Simulation summary

Formula & Symmetry & Case & Functional & Remark & Result & observed \\
\hline
cubic perovskite PbZrO$_{3}$ & - & - & r²SCAN & - & onset energy of strong light absorption (abs. coeff. 10/μm) 3.600 eV; reflectivity R(λ = 589 nm) 20.00 %; refractive index n (λ = 589 nm) 2.618; absorption index k at 589 nm 0.000; refractive index n (λ = 193 nm) 2.567; absorption index k at 193 nm 1.930 & PbZrO3 (Pbam): refractive index 2.16 (at 589 nm, least principal value) \\
Ag6Si2O7 & P2/c & +3% uniaxial strain along [010] & SCAN & - & onset energy of strong light absorption (abs. coeff. 10/μm) 2.150 eV; reflectivity R(λ = 589 nm) 19.31 %; refractive index n (λ = 589 nm) 2.475; absorption index k at 589 nm 0.440; refractive index n (λ = 193 nm) 1.867; absorption index k at 193 nm 0.963 & - \\
SnSi$_{5}$N$_{8}$ & Pm, no. 6 & +6.75% shear, axes [010] and [001] & DD-RSH-CAM & doubtful: differences from other cells or methods may come from unequal k-meshes, smearings or other settings & onset energy of strong light absorption (abs. coeff. 10/μm) 6.419 eV & - \\
Mg2Ti2Ir2InAl & P-4m2 & - & LAK & - & onset energy of strong light absorption (abs. coeff. 10/μm) 1.598 eV; reflectivity R(λ = 589 nm) 56.85 %; refractive index n (λ = 589 nm) 5.836; absorption index k at 589 nm 2.714; refractive index n (λ = 193 nm) 1.454; absorption index k at 193 nm 2.427 & - \\